First-principles data

A neutral tantalum vacancy (site 1 of 3) in Ta₃MoSi₂C₆ [P3m1, #156] (periodic cell with 48 atoms) was studied in HISS, where its density of states within about 0.4 eV of the Fermi level equals 0.300 states/eV per atom.
A neutral zinc vacancy in HgZnSTe [I2₁2₁2₁, #24] (periodic cell with 32 atoms) was studied in LDA, where its calculated widest gap near the Fermi level equals 0.470 eV and its calculated gap between filled and empty levels equals 0.470 eV.
Within r2SCAN+D3(BJ), a substitutional bromine impurity at the tellurium site (site 1 of 3) in a sheet of Pt₄S₂Se₃Te₃ (substituted fraction x = 1/6) is found to have a calculated gap between filled and empty levels of 0.000 eV.
Within r²SCAN, W₁₀GeSi₅ [C2, #5] is found to have a lattice constant a of 10.85 Å, a lattice constant b of 9.655 Å and a lattice constant c of 4.955 Å.
Experimentally, Sr3As2 (phase not stated) has a formation enthalpy of -147.3 kcal/mol (298 K). tristrontium diarsenide [P3̄m1, #164] was studied in PBEsol, where its formation energy equals -1.10 eV/atom.
A (010)-oriented surface of La₂In [Pnma, #62] (11.1 Å thick film) was studied in PBEsol, where its density of states within about 0.2 eV of the Fermi level equals 1.456 states/eV per atom.
Within PBEsol, Ag₃Cu₇ [R3̄m, #166] is found to have an elastic constant C33 of 240.1 GPa, an elastic constant C44 of 37.90 GPa and a Poisson's ratio (Hill average) of 0.355.
Within HSE06, SrAu₄In [F4̄3m, #216] is found to have a density of states within about 0.4 eV of the Fermi level of 0.404 states/eV per atom.